{"compound": "Sc5SbSe5", "space_group": "Cm", "method": "DFT (r2SCAN)", "energy of formation [eV/atom]": -1.77}
{"compound": "1T-MoS2", "space_group": "P-3m1", "method": "optB86b-vdW", "energy of formation [eV/atom]": -0.69, "measured": "MoS2 (P63/mmc): formation enthalpy -276.1 kJ/mol (single crystal, 298 K)"}